First-principles data

At the r2SCAN meta-GGA level, ScVCrSn (space group F-43m) shows a mass density of 6.10 g/cm³, an energy above the convex hull of competing phases of 33 meV/atom and an E_coh of 4.19 eV atom⁻¹. According to r2SCAN meta-GGA, AgCu7 (space group Fm-3m, #225) has a mass density of 9.38 g/cm³, an energy above the convex hull of competing phases of 71 meV/atom, an E_coh of 3.70 eV atom⁻¹ and a Fermi-level density of states of 0.28 per eV per atom. At the r2SCAN+U level, Cu3ScO6 (space group Cmmm) shows a mass density of 5.41 g/cm³ and an energy above the convex hull of competing phases of 123 meV/atom. According to r2SCAN meta-GGA, B2P2O7F2 (space group R-3, #148) has a mass density of 2.76 g/cm³, an energy above the convex hull of competing phases of 25 meV/atom and an E_coh of 5.68 eV atom⁻¹. According to r2SCAN+U, VPt2O6 (space group C2/m, #12) has a mass density of 9.08 g/cm³ and an energy above the convex hull of competing phases of 31 meV/atom. According to r2SCAN meta-GGA, scandium oxyfluoride (space group P-6m2, #187) has a mass density of 3.09 g/cm³, an energy above the convex hull of competing phases of 214 meV/atom and an E_coh of 6.44 eV atom⁻¹. At the r2SCAN+rVV10 level, CsSbSe4 (space group P-1, #2) shows a mass density of 4.71 g/cm³, an energy above the convex hull of competing phases of 51 meV/atom and an E_coh of 2.91 eV atom⁻¹. At the rev-vdW-DF2 level, In2Sb2B3N3Te6 (space group P3, #143) shows a mass density of 5.23 g/cm³ and an energy above the convex hull of competing phases of 39 meV/atom. According to r2SCAN meta-GGA, Zn2Ir3ReTa2 (space group Pn-3m, #224) (no spin) has a mass density of 17.47 g/cm³, an E_coh of 6.38 eV atom⁻¹ and a Fermi-level density of states of 0.218 per eV per atom. At the r2SCAN meta-GGA level, AuYO2 (space group R-3m, #166) shows a mass density of 8.00 g/cm³, an energy above the convex hull of competing phases of 60 meV/atom and an E_coh of 5.75 eV atom⁻¹. At the r2SCAN+U+rVV10 level, Fe2NaCsSi2O8 (space group P2_1, #4) shows a mass density of 3.69 g/cm³ and an energy above the convex hull of competing phases of 41 meV/atom. At the r2SCAN meta-GGA level, silica (space group Cc, #9) shows a mass density of 2.22 g/cm³, an energy above the convex hull of competing phases of 8 meV/atom and an E_coh of 6.46 eV atom⁻¹. Measurements on it find a density of 2.26 g/cm³ (low tridymite (monoclinic)). Measurements on SiO2 (phase not stated) find a cohesive energy of 1864.9 kJ/mol (298 K). According to r2SCAN+rVV10, Sr11O8 (space group R-3m, #166) has a mass density of 4.45 g/cm³, an energy above the convex hull of competing phases of 68 meV/atom, an E_coh of 4.82 eV atom⁻¹ and a Fermi-level density of states of 0.20 per eV per atom. According to r2SCAN meta-GGA, Cd2Ac (space group P6/mmm, #191) has a mass density of 8.36 g/cm³, an E_coh of 2.27 eV atom⁻¹ and a Fermi-level density of states of 0.928 per eV per atom. According to r2SCAN meta-GGA, BaPb14Ti16SnO48 (space group Pmm2) has a mass density of 7.32 g/cm³, an energy above the convex hull of competing phases of 10 meV/atom and an E_coh of 5.79 eV atom⁻¹. At the r2SCAN meta-GGA level, Ta2Sc2C3N (space group I4/mmm, #139) shows a mass density of 9.19 g/cm³, an energy above the convex hull of competing phases of 52 meV/atom, an E_coh of 7.56 eV atom⁻¹ and a Fermi-level density of states of 0.17 per eV per atom. At the vdW-DF-cx level, MgSb2Te4 (space group R-3m, #166) shows a mass density of 5.94 g/cm³ and an energy above the convex hull of competing phases of 14 meV/atom. According to r2SCAN+rVV10, In2SrP2 (space group P6_3/mmc, #194) has a mass density of 4.83 g/cm³, an energy above the convex hull of competing phases of -72 meV/atom and an E_coh of 3.65 eV atom⁻¹. At the r2SCAN meta-GGA level, Li2Y6N7 (space group R-3m) shows a mass density of 5.24 g/cm³, an energy above the convex hull of competing phases of 53 meV/atom, an E_coh of 5.69 eV atom⁻¹ and a Fermi-level density of states of 0.39 per eV per atom. According to r2SCAN+rVV10, GaAg2Rb3S4 (space group P2_1/c, #14) has a mass density of 3.75 g/cm³, an energy above the convex hull of competing phases of 36 meV/atom and an E_coh of 3.37 eV atom⁻¹. At the r2SCAN+rVV10 level, Mo8BS16Br3 (space group R3) shows a mass density of 4.52 g/cm³, an energy above the convex hull of competing phases of 8 meV/atom and an E_coh of 4.78 eV atom⁻¹. According to r2SCAN+rVV10, ordered MgSe0.5S0.5 (space group R-3m, #166) has a mass density of 3.50 g/cm³, an energy above the convex hull of competing phases of 34 meV/atom and an E_coh of 3.90 eV atom⁻¹. According to r2SCAN meta-GGA, PON (space group P212121) has a mass density of 2.60 g/cm³, an energy above the convex hull of competing phases of 33 meV/atom and an E_coh of 4.92 eV atom⁻¹. At the r2SCAN meta-GGA level, ordered Ge0.5Si0.5O2 (space group I-4, #82) shows a mass density of 2.99 g/cm³, an energy above the convex hull of competing phases of 50 meV/atom and an E_coh of 5.69 eV atom⁻¹.